| crystal | symmetry | functional | result |
|---|---|---|---|
| Sr3SeS2 | P-3m1 | r²SCAN+rVV10 | average partial charge on strontium by Bader partitioning 1.52 e; average partial charge on selenium by Bader partitioning -1.49 e; average partial charge on sulfur by Bader partitioning -1.53 e |
| Al4Ga3PdSr2 | P-4m2 | DFT (r2SCAN) | Sr 4d projected DOS at the Fermi level (states/eV per Sr atom) 0.36; Pd 4d projected DOS at the Fermi level (states/eV per Pd atom) 0.18; Ga 4s projected DOS at the Fermi level (states/eV per Ga atom) 0.025; Ga 4p projected DOS at the Fermi level (states/eV per Ga atom) 0.26; Al 3p projected DOS at the Fermi level (states/eV per Al atom) 0.24 |
| CdPbI4 | C2/m | hybrid DFT (HSE06) | computed E_g^dir 3.29 eV; computed band-gap energy (incl. SOC) 2.57 eV; computed min. direct gap (incl. SOC) 2.66 eV |
| Bi6TiO8(PO4)2 | C2 | DFT (r2SCAN) | 44 component of the elastic stiffness tensor in Voigt notation 35.7 GPa; 55 component of the elastic stiffness tensor in Voigt notation 42.0 GPa; 66 component of the elastic stiffness tensor in Voigt notation 26.4 GPa; 15 component of the elastic stiffness tensor in Voigt notation 13.4 GPa; 25 component of the elastic stiffness tensor in Voigt notation 3.3 GPa; 35 component of the elastic stiffness tensor in Voigt notation 11.8 GPa |
| GdRbF4 | P4/mmm | DFT (r2SCAN) | electron effective mass 25.00 m_0 |
| ZrGeTeSe3 | Cmc21 | r²SCAN with spin–orbit coupling | energy separation of the spin-split valence bands 20 meV; valence-band spin-splitting strength α_v 0.23 eV Å; conduction-band spin splitting 0.00 meV |
| Ga10Os3Er2 | P4/mbm | DFT (r2SCAN) | avg. Bader vol. (Er) 15.1 Å^3; avg. Bader vol. (Os) 21.2 Å^3; avg. Bader vol. (Ga) 15.3 Å^3 |
| UYRb2Se4 | P2/m | r²SCAN+rVV10 | magnetic moment per atom 0.4 Bohr magnetons per atom |
| CuTmSi | P63/mmc | DFT (r2SCAN) | L* (CIELAB colour) 79; color coordinate a* 2; b* value 24; chroma C* 24 |
| LaYSb | I4/mmm | r²SCAN+rVV10 | La 5d projected DOS at the Fermi level (states/eV per La atom) 0.97; La 4f projected DOS at the Fermi level (states/eV per La atom) 0.12; Y 4d projected DOS at the Fermi level (states/eV per Y atom) 0.94; Sb 5s projected DOS at the Fermi level (states/eV per Sb atom) 0.004; Sb 5p projected DOS at the Fermi level (states/eV per Sb atom) 0.052 |
| L12 AuAg3 | Pm-3m | DFT (r2SCAN) | avg. Bader vol. (Ag) 16.5 Å^3; avg. Bader vol. (Au) 19.9 Å^3 |
| AgTi4Si4 | C2/m | DFT (r2SCAN) | 44 component of the elastic stiffness tensor in Voigt notation 116 GPa; 55 component of the elastic stiffness tensor in Voigt notation 79.3 GPa; 66 component of the elastic stiffness tensor in Voigt notation 90.1 GPa; 15 component of the elastic stiffness tensor in Voigt notation 3.4 GPa; 25 component of the elastic stiffness tensor in Voigt notation -0.4 GPa; 35 component of the elastic stiffness tensor in Voigt notation -0.2 GPa |
| NiH6I2 | C2/m | r²SCAN+rVV10 | Ni-site V_zz -22.3 ×10²¹ V/m²; quadrupole asymmetry parameter for nickel 0.00; unsigned quadrupole coupling constant (QCC) of Ni 87.3 MHz; max. NQR freq. (Ni) 43.6 MHz; I-site V_zz -51.0 ×10²¹ V/m²; quadrupole asymmetry parameter for iodine 0.16 |
| Y2PdSb2 | P63mc | r²SCAN+rVV10 | Y 4d projected DOS at the Fermi level (states/eV per Y atom) 0.13; Pd 4d projected DOS at the Fermi level (states/eV per Pd atom) 0.056; Sb 5s projected DOS at the Fermi level (states/eV per Sb atom) 0.001; Sb 5p projected DOS at the Fermi level (states/eV per Sb atom) 0.035 |
| Ba2YS3 | P-3m1 | r²SCAN+rVV10 | 11 component of the elastic stiffness tensor in Voigt notation 101 GPa; 12 component of the elastic stiffness tensor in Voigt notation 30.6 GPa; 13 component of the elastic stiffness tensor in Voigt notation 47.1 GPa; 33 component of the elastic stiffness tensor in Voigt notation 107 GPa; 44 component of the elastic stiffness tensor in Voigt notation 51.6 GPa; 14 component of the elastic stiffness tensor in Voigt notation 19.3 GPa |
| AlNi2Dy2 | Immm | DFT (r2SCAN) | maximum ρλ over the transport axes 25.0 ×10⁻¹⁶ Ω m² |